Calculated properties

MnRh2S4 [I41/amd], Pd substituting for Rh, 1 in 8 by LDA (remark: doubtful) => net spin magnetisation per cell 0.001 Bohr magnetons, maximum local spin moment 3.917 Bohr magnetons
Cs3RhF6 [R-3], Ba-on-Cs substitution (Ba_Cs) (site 1 of 2), site fraction 1/9 by PBEsol+SOC => net spin magnetisation per cell 1.002 Bohr magnetons, maximum local spin moment 0.383 Bohr magnetons, max. abs. orbital moment on a single atom 0.039 Bohr magnetons
cubic BaZrO3 [Pm-3m], P substituting for O, 4.17% P by LDA => net spin magnetisation per cell 1 Bohr magnetons, maximum local spin moment 0.521 Bohr magnetons
CsKAs2P [Fmmm], Pb-on-As substitution (Pb_As), site fraction 1/12 by LDA (remark: doubtful) => net spin magnetisation per cell 0.199 Bohr magnetons, maximum local spin moment 0.057 Bohr magnetons
CsScCdBr6 [P312], S-on-Br substitution (S_Br), site fraction 1/18 by LDA => net spin magnetisation per cell 1 Bohr magnetons, maximum local spin moment 0.851 Bohr magnetons
tetragonal BaWO4, Bi-on-Ba substitution (Bi_Ba), site fraction 1/4 by r2SCAN+SOC (remark: doubtful) => net spin magnetisation per cell 0.732 Bohr magnetons, maximum local spin moment 0.328 Bohr magnetons, max. abs. orbital moment on a single atom 0.251 Bohr magnetons
Al2B5N7 [Cm], neutral B vacancy (V_B) (site 1 of 3), 42-atom supercell by optB88-vdW => net spin magnetisation per cell 1 Bohr magnetons, maximum local spin moment 0.430 Bohr magnetons
MgMnSe2O8 [I-4m2], neutral O vacancy (V_O) (site 2 of 2), 36-atom supercell by MVS => net spin magnetisation per cell 14.99 Bohr magnetons, maximum local spin moment 4.592 Bohr magnetons
Cs6Na3Ir3O2Cl16 [P-1], far pair by r2SCAN+D3(BJ) => net spin magnetisation per cell 2 Bohr magnetons, maximum local spin moment 0.489 Bohr magnetons, E_int of the pair (< 0 for attraction) -0.062 eV
Ga8N7P [Cm], neutral Ga vacancy (V_Ga) (site 3 of 6), 32-atom supercell by r2SCAN+D3(BJ) (remark: doubtful) => net spin magnetisation per cell 0.000 Bohr magnetons, maximum local spin moment 0.000 Bohr magnetons
CsGaBr4 [Pnma], neutral Ga vacancy, 24-atom cell by PBEsol+SOC => net spin magnetisation per cell 0.998 Bohr magnetons, maximum local spin moment 0.345 Bohr magnetons, max. abs. orbital moment on a single atom 0.003 Bohr magnetons
chalcopyrite CuInSe2 [I-42d], Ru substituting for In, 1 in 8 by r²SCAN => net spin magnetisation per cell 1 Bohr magnetons, maximum local spin moment 0.859 Bohr magnetons
HgAl2S4 [I-4], Cd substituting for Al (site 1 of 2), 1 in 10 by r2SCAN+D3(BJ)-ATM => net spin magnetisation per cell 0.997 Bohr magnetons, maximum local spin moment 0.099 Bohr magnetons
MgZn2WO6 [R3], Cu-on-Zn substitution (Cu_Zn) (3-fold site), site fraction 1/8 by vdW-DF2 => net spin magnetisation per cell 1 Bohr magnetons, maximum local spin moment 0.589 Bohr magnetons
CaSn2O4 [Imma], As substituting for Sn (2-fold site), 25% As by mBJ => net spin magnetisation per cell 1 Bohr magnetons, maximum local spin moment 0.455 Bohr magnetons
In2GaAl5N8 [Cm], neutral N vacancy (V_N) (site 6 of 8), 32-atom supercell by r²SCAN => net spin magnetisation per cell 0.988 Bohr magnetons, maximum local spin moment 0.068 Bohr magnetons
delafossite CuAlO2 [R-3m], Sb-on-Cu substitution (Sb_Cu), site fraction 1/13 by GGA-PBEsol => net spin magnetisation per cell 2 Bohr magnetons, maximum local spin moment 0.181 Bohr magnetons
wolframite InTaO4 [P2/c], Pt substituting for Ta, 1 in 4 by r2SCAN+rVV10 => net spin magnetisation per cell 1 Bohr magnetons, maximum local spin moment 0.327 Bohr magnetons
NaAg2InCl6 [R3], Pb substituting for In, 1 in 4 by r2SCAN+rVV10 (remark: doubtful) => net spin magnetisation per cell 0.497 Bohr magnetons, maximum local spin moment 0.049 Bohr magnetons
Mg3Se2Te [Cc], Sb-on-Se substitution (Sb_Se) (site 1 of 2), site fraction 1/16 by vdW-DF-cx => net spin magnetisation per cell 1 Bohr magnetons, maximum local spin moment 0.244 Bohr magnetons
RbP2H3O6 [P-1], Si-on-P substitution (Si_P) (site 2 of 2), site fraction 1/4 by PBEsol+D3(BJ) => net spin magnetisation per cell 1 Bohr magnetons, maximum local spin moment 0.100 Bohr magnetons
Ga4Al4As7Sb [Cm], neutral Al vacancy (V_Al) (site 4 of 4), 32-atom supercell by GAM => net spin magnetisation per cell 0.931 Bohr magnetons, maximum local spin moment 0.163 Bohr magnetons
FrRb2Ag3Sb2 [R-3m], neutral Sb-on-Ag antisite, 32-atom cell by r²SCAN (remark: doubtful: the moment doesn't fit the electron count, so bands are partly filled on this k-mesh) => net spin magnetisation per cell 1 Bohr magnetons, maximum local spin moment 0.325 Bohr magnetons
Mg3CdZn3O7 [Cm], neutral Zn vacancy (V_Zn) (site 3 of 3), 28-atom supercell by TASK => net spin magnetisation per cell 1.998 Bohr magnetons, maximum local spin moment 0.445 Bohr magnetons